First-principles data

* amorphous Al2O3 surface with an OH density of 7.2 nm⁻², reaction O-[C3H9Si]* + MoO2Cl2 → O-MoOCl2(O[C3H9Si])* at a full inhibitor layer of chlorotrimethylsilane (bound by SiMe3Cl + H* → SiC3H9* + HCl; 2.7 per nm²), simulation cell cross-section 1.11 nm²: rev-vdW-DF2//r²SCAN+rVV10 (remark: not checked against measurements; one patch of a glass that a learned potential made; the slab has a lower form) apparent activation energy relative to the separated reactants 0.95 eV, activation barrier from the adsorbed state 1.41 eV, energy of the adsorbed products relative to the separated reactants -0.30 eV
* zinc-blende SiC, nickel dopant on a silicon site, most stable geometry for each charge state: r2SCAN (remark: not checked against measurements) min eig(Pij), elastic dipole tensor, q = +1, EF − E_VBM = 0 (positive for expansion) -1.3 eV, intermediate principal value of the elastic dipole tensor (positive = expansive) for charge state +1, Fermi level at the VBM -1.3 eV, most positive principal value of the elastic dipole tensor for charge state +1, Fermi level pinned at the VBM (positive for an expansive defect) 5.6 eV
* diamond cubic Si, iron at an interstitial site, charge 0, spin 1, about Td symmetry, nucleus: Si with 4 Si at 2.35 to 2.36 Å, 4.72 Å from the atom with the most spin, mean of 4 alike: HSE06 N↑ − N↓ in the atom's Voronoi cell -0.005 electrons, atomic p spin population ρp (PAW sphere) -0.001 electrons
* monoclinic HfO2 [P2_1/c, No. 14], aluminum dopant on a hafnium site next to lithium at an interstitial site, most stable geometry for each charge state: HSE06 (remark: the supercell may bias an open shell's anisotropy; not checked against measurements) formation energy relative to the unstrained crystal at -1.5% hydrostatic volume strain, charge +1, Fermi energy at the valence band edge -32 meV, formation energy relative to the unstrained crystal at +1.5% hydrostatic volume strain, charge +1, Fermi energy at the valence band edge 12 meV, change in defect formation energy at -2% biaxial strain in the (001) plane for charge state +1, with the Fermi level at the VBM -310 meV, change in defect formation energy at +2% biaxial strain in the (001) plane for charge state +1, with the Fermi level at the VBM 168 meV, formation energy relative to the unstrained crystal at -1% strain under [100] uniaxial stress, charge +1, Fermi energy at the valence band edge -58 meV, formation energy relative to the unstrained crystal at +1% strain under [100] uniaxial stress, charge +1, Fermi energy at the valence band edge 52 meV